r2SCAN gives a Tc atom occupying an Al lattice site in 2H-AlN (net spin 1 μB at charge +1 and 0 μB at charge 0) (remark: such energies were too low in their lab check) a vertical photoluminescence energy for electron capture at charge +1 of 1.85 eV, a vertical photoionisation energy for electron release from charge state 0 of 3.16 eV, a vertical transition energy for radiative hole capture, initial charge state 0 of 1.75 eV and a vertical hole photoionization energy of the defect in charge state +1 of 3.06 eV. PBE0-D3(BJ)//ωB97X-D3(BJ) predicts that the gas-phase abstraction Ga(C2H5)3 + CH3 → Ga(CH3CH)(C2H5)2 + CH4 (remark: the same calculation in ωB97M-V missed its lab check on activation energies) has a Δ‡H at 298 K (doublet PES, referenced to separated reactants) of 22.3 kJ/mol. DD-RSH-CAM predicts that Ce on B's site in Al7BN8 (space group Cm) (an ordered alloy) (remark: not converged with the cell's size; less sure for a partly filled d or f shell; the carriers may be the host's own; a charge may not be stable; not checked against measurements) has a transition level ε(0/-2) measured from the VBM of 5.33 eV and a transition level ε(0/-2) measured down from the CBM of 0.57 eV. r2SCAN gives a Zn atom (bonded to 4 O; 3.59 Å from the defect) at an O vacancy (charge 0; the missing O was bonded to 2 In and 2 Zn; nearest metals In at 1.7 Å, Zn at 1.7 Å, In at 2.4 Å, Zn at 2.7 Å and Zn at 3.1 Å) in amorphous In-Ga-Zn oxide (In:Ga:Zn = 5:1:6) (remark: such values missed their lab check; a learned potential made the glass) a QCC C_Q for Zn-67 of 17.4 MHz and an electric field gradient asymmetry parameter of 0.82. PBEsol ΔSCF on r2SCAN+rVV10 geometries gives a Si atom (in ClH2Si; bonded to 2 H and Cl, and to N of the surface) of reacted SiH2Cl2 (split into ClH2Si (on N) and Cl (on Si)) on bare β-Si3N4(10-10) (coverage 0.76 per nm²) (remark: its lab check passed, but had no case like this; other products may be lower) a Si 2p3/2 core-level binding energy (CLBE, from the surface's pre-adsorption vacuum level, aligned to one measured peak) of 107.10 eV and a Si 2p3/2 binding energy shift relative to the substrate peak of -0.17 eV. LAK on r2SCAN geometries gives a Zn atom (bonded to 4 O; 2.87 Å from the defect) at an O vacancy (charge +2; the missing O was bonded to 1 In and 3 Zn; nearest metals Zn at 2.4 Å, In at 2.4 Å, Zn at 2.5 Å, Zn at 2.7 Å and Zn at 2.9 Å) in amorphous In-Zn oxide (In:Zn = 1:3) (remark: such values missed their lab check; a learned potential made the glass) a QCC C_Q for Zn-67 of 31.9 MHz. r2SCAN+rVV10 gives the band of the O-H stretch of weakly hydrogen-bonded OH bonded to Si (the lower in wavenumber of 2 such; one mode per cell) at the reacting site before the step O-H* + Ir(EtCp)(cod) → O-Ir(cod)* + EtCpH (cod = 1,5-cyclooctadiene) on α-cristobalite SiO2(101) surface with 4.9 single silanol groups per nm² (1.6 nm² cell) (remark: such values missed their lab check in r2SCAN+rVV10; rough for a hydrogen-bonded group) an anharmonic wavenumber estimated from a Morse potential of 3500 cm⁻¹. r2SCAN on r2SCAN+rVV10 geometries gives an N atom (bonded to 2 C and Si, and to Hf of the surface) of intact adsorbed SiH3(NEt2) on (-111)-oriented monoclinic HfO2 after surface hydroxylation (2.3 × 10¹⁴ terminal and 2.3 × 10¹⁴ bridging OH groups/cm²) (coverage 0.76 per nm²) a Bader effective charge of nitrogen in the ground state of -1.45 e, a final-state Bader charge of N, including the core-hole charge of -1.29 e and an extra electrons in the adsorbate's Bader volumes with the core hole relative to the ground state (overestimate of charge transfer) of 0.22. r2SCAN+rVV10 + spin-orbit coupling gives a single-atom F adsorbate on free-standing puckered GeSe monolayer (remark: such values missed their lab check) a transition level ε(+1/-1) measured from the VBM of 0.50 eV, a transition level ε(+1/-1) measured down from the CBM of 1.07 eV and a vacuum-aligned ε(+1/-1) of -4.47 eV. RPBE//r2SCAN+rVV10 predicts that the etch step *OH + *OH → *O + H2O(g) (H2O forming from OH and a neighbouring OH; once the site has reacted with 2 HCl) on bare (-111) surface of monoclinic ZrO2 (1.33 nm² cell) (remark: not checked against measurements; the initial surface may have a lower form) has an activation energy of 1.51 eV and an ETS − E_products(ads) of 0.77 eV. harmonic transition-state theory on r2SCAN+rVV10//rev-vdW-DF2 predicts that the splitting of surface-bound WF6 into adsorbed WF5 and one fluorine adatom on the silicon-terminated (112) face of tetragonal WSi2 precovered with 6.4 chlorine atoms per square nanometer (1.24 nm² cell) (remark: the same calculation in rev-vdW-DF2 missed its lab check on clean surfaces' barriers; the layer has a lower arrangement that the search missed; the surface itself rearranges; may include a further rebuilding of the surface; may be too fast, as any rise to the separated fragments isn't counted) has a log₁₀ of the reaction probability per gas-surface collision at 300 °C, without blocking by the layer of -4.8. RPBE//rev-vdW-DF2 predicts that adsorbed CF2 on Pt(111) (remark: the same calculation in rev-vdW-DF2 missed its lab check) has a formation energy relative to HF(g), CH4(g) and H2(g) of 2.65 eV. HSE06 gives a K atom occupying a Ga lattice site in α-GaN (charge +1, spin 3/2, about Cs symmetry, nucleus: Ga with 4 N at 1.95 Å, 2.79 Å from the atom with the most spin) (remark: a state with opposed spins is lower; the ground state is unsure; the isotropic part lacks core polarization) a principal value of A(⁶⁹Ga) closest to zero of -3.21 MHz, a gallium-69 hyperfine parameter along the principal axis of second-strongest coupling of -3.57 MHz and a ⁶⁹Ga principal hyperfine coupling constant (largest in magnitude) of -3.60 MHz. r2SCAN gives a Si vacancy near the Al2O3/Si(001) interface (8.6 Å into the Si from interface 1, the upper (001) face of Si against Al2O3, at a site bonded to 4 Si) (remark: one site in one model; a nearby site is lower; a lower state of another sort isn't counted; the defect moves or rebonds away from this site; the same calculation in HSE06 missed its lab check) a thermodynamic transition level ε(0/-1) relative to the Si valence band maximum of 0.42 eV. harmonic transition-state theory on optB88-vdW//rev-vdW-DF2 gives the elementary step Zr(C2H5)I3(ads) + H(ads) → ZrI3(ads) + C2H6(ads) on D023-ZrAl3(110) (Al termination) (remark: the same calculation in rev-vdW-DF2 missed its lab check on barriers) a log10 of the forward rate constant in s⁻¹ at 200 °C, per site at unit coverages of 5.3, a log10 of the forward rate constant in s⁻¹ at 300 °C, per site at unit coverages of 6.8, a log10 of the forward rate constant in s⁻¹ at 400 °C, per site at unit coverages of 7.8 and a lg(k_rev/s⁻¹) at 300 °C, site-normalised, unit coverages of 5.3. r2SCAN molecular dynamics predicts that one impact of a neutral 35 eV Ar atom on initially bare Cu(111) after adding 9.1 Cl per nm² (incident along the normal, aimed at a point 0.1 Å from the middle of the widest gap between the top atoms, on a line that passes 0.09 Å from Cu 0.5 Å below the top and 1.39 Å from Cu 2.5 Å below the top, slab at 0 K, depths below the host's highest atom, negative above it) (remark: one trajectory, not a mean) has a slab kinetic energy at 1 fs of 0.00 eV, a slab kinetic energy at 6 fs of 0.00 eV, a slab kinetic energy at 11 fs of 0.00 eV, a slab kinetic energy at 16 fs of 0.00 eV, a slab kinetic energy at 21.4 fs of 0.86 eV and a slab kinetic energy at 23.9 fs of 6.80 eV. ωB97M-V/SMD//B3LYP-D4 gives the aqueous cleavage of the Si-Si bond of Si(NH2)3-SiH3 (a cluster model of silicon-rich nitride) by OH⁻ (3 further explicit waters, etchant at 1 mol/L, associative path) (remark: this method missed its lab check) a Gibbs energy change ΔG for forming the prereaction complex from the separated reactants at 25 °C of 32.5 kJ/mol, a Gibbs free energy of the first transition state (Si-O bond formation) relative to the separated reactants at 25 °C of 57.8 kJ/mol, a Gibbs free energy of the first intermediate (adduct) relative to the separated reactants at 25 °C of 23.4 kJ/mol, a G_rel of the second TS (Si–Si bond rupture, 25 °C, zero at the isolated reactants) of 29.5 kJ/mol, a G(INT2) − G(separated reactants) at 25 °C (bond broken, new group on the center) of -20.2 kJ/mol and a Gibbs free energy change at 25 °C from the isolated reactants to the third transition state (transfer of hydrogen) of -8.8 kJ/mol. r2SCAN molecular dynamics predicts that the recoil ejection of O from the surface of initially adsorbate-free Al(111) slab with O added at an areal density of 3.6 nm⁻² (kick along the outward normal to the O atom, which has 3 O-Al bonds to the surface and is outermost, 0.83 nm² cell at 0 K, one trajectory after a recoil of 9.299 eV) has a peak pull-back force F_max(O) of 5.14 eV/Å, a vertical rise Δz of O at maximum force of 0.98 angstrom, a polar ejection angle θ as the O clears the surface of 7 °, an in-plane Ek of the O recoil as it escapes the surface of 0.01 eV, a lattice kinetic energy as the departing O atom clears the slab of 0.34 eV and a maximum displacement magnitude among slab atoms when the O recoil has just cleared the surface of 0.71 angstrom. HSE06+D3(BJ)//r2SCAN+rVV10 gives a 4-atom Zn cluster on hydroxylated α-Al2O3(0001), with 15.3 bridging OH per nm² (lowest form found, unreacted with the surface) (remark: the same calculation in r2SCAN+rVV10 missed its lab check) an energy per atom to break the cluster up completely into isolated adatoms on the surface of 0.11 eV, a binding energy per atom relative to free atoms (positive = bound) of 0.47 eV and an energy cost of dividing into two surface-bound clusters with 2 and 2 atoms of 0.35 eV. optB88-vdW//rev-vdW-DF2 gives SiH3N(CH3)2 adsorption on CoSi(100) terminated by both Co and Si, bearing 1.9 preadsorbed ethylcyclopentadienyl ligands per nm² (1.56 nm² cell) (remark: the same calculation in rev-vdW-DF2 missed its lab check on clean surfaces; an adsorbed state may be short-lived; it may split as it lands) an adsorption energy E_ads (negative = bound) of -1.41 eV. PBEsol + Kubo-Greenwood predicts that vacancies created by randomly removing Y atoms in YAl (space group Cmcm, orthorhombic) (6.2 per 100 lattice sites, or 12% of the Y sites, atoms at rest, averaged over directions) (remark: even the perfect host changes shape in PBEsol, so it may not keep this structure; the lattice partly rebuilt itself on relaxing; a cell changed shape, which a film might not allow) has a ρ0 of 161 μΩ-cm and a residual electrical resistivity normalized by defect concentration of 26 μΩ cm per % of sites. PBEsol gives the band of the C-C stretch of CH3 bonded to C (mixed with the N-C stretch of CH2 bonded to C and N; the 3rd highest in wavenumber of 3 such; 2 modes per cell) at the reacting site after the step Si-H* + Hf(NEtMe)4 → Si-Hf(NEtMe)3* + HNEtMe on Si(100)-(2×1), with one H on each dimer atom (1.2 nm² cell) (remark: not checked against measurements; the product may have lower forms; rough, from few k-points) an integrated IR absorption intensity per cell, summed over both in-plane polarisations of 82 km/mol. RPBE//r2SCAN+rVV10 gives the etch step HF(g) → F (on 1 Zn) + H (on 1 S), with the surface's Zn-S parted (HF splitting its H-F bond, starting over Zn and S) on clean zincblende ZnS(110) (1.22 nm² cell) (remark: not checked against measurements) a forward activation barrier starting from the adsorbed reactant of 0.85 eV and a ΔETS (relative to the separated reactants) of 0.61 eV. rev-vdW-DF2 predicts that the reaction Ir(C2H4)2(acac)* → Ir(C2H4)(acac)* + C2H4* on Ir(100) (acac: acetylacetonate) (remark: this method missed its lab check; it probably has a faster way to split) has a forward barrier Ea,fwd, referenced to the adsorbed reactant of 0.16 eV and an ETS relative to the gas-phase reactant of -3.43 eV. r2SCAN+rVV10 predicts that Ti_3/TiO2(110) (rutile, clean surface) (remark: depends on the slab's thickness; this method missed its lab check; reactions weren't searched for, so a lower one may exist) has an energy of the surface-bond-breaking configuration relative to the lowest-energy intact configuration of -1.50 eV. HSE06 ΔSCF on r2SCAN geometries gives a Si atom occupying an Y lattice site next to a Hf atom occupying an Y lattice site in bixbyite Y2O3 (charge 0, on the Y site with 6 O at 2.25 to 2.33 Å, atom: Si with 3 O at 1.70 to 1.71 Å and 3 Y at 2.91 to 3.02 Å, part of the defect) (remark: such values missed their lab check; the frozen core may make Si's shifts 10 to 20% too large) a ΔEB(Si 2p) relative to Si_Y (q = +1) of -1.67 eV. RPBE on r2SCAN geometries predicts that Be migration by the vacancy mechanism in MoP (space group P-6m2) (on P's site, paired with a vacancy of P, rich limits set by the pure elements or spontaneous vacancies, ignoring other compounds) (remark: the same calculation in r2SCAN missed its lab check; diffusion in real samples may be far faster) has a Mo-rich activation energy for diffusion via equilibrium vacancies of 3.55 eV and a P-rich activation energy for diffusion via equilibrium vacancies of 4.80 eV. PBEsol predicts that a single Mg adatom on Ge(100)-(2×1), with one H on each dimer atom (remark: the same calculation in r2SCAN+rVV10 missed its lab check on metal adatoms) has an adatom binding energy relative to the free atom (negative = bound) of -0.527 eV. harmonic transition-state theory on rev-vdW-DF2 predicts that the reaction Ru(tmm)(CO)3* → Ru(CH2C(CH)CH2)(CO)3* + H* on Ru(10-15) precovered with 8.9 CO per nm² (1.69 nm² cell, tmm: trimethylenemethane) (remark: this method missed its lab check on clean surfaces' barriers; may be too fast, as any rise to the separated fragments isn't counted) has a log₁₀ of the reaction probability per gas-surface collision at 300 °C, without blocking by the layer of 0.0. optB88-vdW//rev-vdW-DF2 predicts that the reaction Ni(tmeda)(C2H5)Cl* → Ni(tmeda)(C2H4)Cl* + H* on Ni(111) (tmeda: tetramethylethylenediamine) (remark: the same calculation in rev-vdW-DF2 missed its lab check) has a forward barrier Ea,fwd, referenced to the adsorbed reactant of 0.67 eV. r2SCAN on HSE06 geometries gives a Hf atom occupying a Ge lattice site next to an Al atom occupying a Ge lattice site in hexagonal GeO2 (charge 0, spin 1/2, about C1 symmetry, nucleus: Ge with 4 O at 1.73 to 1.75 Å, 3.62 Å from the atom with the most spin) (remark: HSE06, which gave the structure, may spread the hole too far; the isotropic part lacks core polarization) an isotropic ⁷³Ge hyperfine constant of 8.94 MHz and a ⁷³Ge dipolar hyperfine constant T (A∥ = a_iso + 2T) of -0.07 MHz. HSE06 predicts that H interstitial in an amorphous In-Zn mixed oxide (In:Zn = 5:1 by moles of metal) (174-atom sample no. 4, Fermi level at the conduction band minimum, against ½H2) (remark: a learned potential made the glass; the activation energy is too high, to judge by measurements) has an E_form,min + E_mig (long-range), charge +1 of -0.32 eV.